Calculated properties

Task: estimate the PET-OMat-S (machine-learned potential) result for Pt3Ir2 (R-3m) (remark: without LO-TO splitting).
Answer: highest-frequency Γ mode without LO–TO splitting 196 cm⁻¹

Q: What does PET-MAD-S 1.6 (machine-learned potential) give for Ca3Au2Zn2Sb4 (P-3m1) (remark: without LO-TO splitting)?
A: The highest-frequency Γ mode without LO–TO splitting is 185 cm⁻¹.

Q: What does SevenNet-l3i5 (machine-learned potential) give for Cu7Ru3 (Cm) (remark: without LO-TO splitting)?
A: The highest-frequency Γ mode without LO–TO splitting is 237 cm⁻¹.

Task: estimate the MACE-MPA-0 (machine-learned potential) result for MnAl6Ga2 (P-62m) (remark: without LO-TO splitting).
Answer: highest-frequency Γ mode without LO–TO splitting 298 cm⁻¹